PBEsol predicts that a substitutional Cl impurity at the S site in a sheet of MoSSe (biaxially strained in plane by +1%, doped at 1 in 12) has a unit-cell edge length a of 3.232 Å, a height difference Δz between the highest and lowest atoms of 3.273 Å, a ⟨d⟩ from the doped site to its 3 NNs of 2.480 Å and an areal strain based on area per atom of 0.000 %.
MACE-MPA-0 (machine-learned potential) predicts that tetragonal Pt₂GeSi [P4mm, No. 99] has a Voigt–Reuss–Hill shear modulus of 58.76 GPa, a Young's modulus (Voigt–Reuss–Hill average) of 158.8 GPa, a single-crystal elastic constant C11 of 231.9 GPa, a single-crystal elastic constant C12 of 147.5 GPa, a single-crystal elastic constant C13 of 125.4 GPa and a single-crystal elastic constant C33 of 368.2 GPa.
revPBE+D3(BJ) gives orthorhombic GeC₂O₆ [C222, No. 21] a conduction-band effective mass of 0.74 mₑ.
r2SCAN+rVV10 predicts that rhombohedral CoPtSi₄ [R3̄m, No. 166] has a formation energy from the elements of -0.44 eV per atom.
PBEsol gives monoclinic MnFeGaAs [P2₁, No. 4] a theoretical VBM–CBM gap of 0.00 eV.
r2SCAN+SOC gives a substitutional Sn impurity at the In site in monoclinic Y₂ScInN₄ [C2/m, No. 12] (1 out of 4) (remark: doubtful: it includes the strain energy of another functional's geometry) a ΔE_sub of 1.05 eV.
PBEsol predicts that the (100) surface of TiVGe2 [Imm2] (6.4 Å film) has an average distance from each atom to its closest neighbor of 2.511 Å, a film thickness (nucleus to nucleus) of 4.716 Å and a shortest interatomic distance d_min of 2.486 Å.
PBEsol predicts that Sn substituting for Ti in Ti2CrN3 [P-3m1] (1 in 8) has a ΔE_sub of 6.71 eV.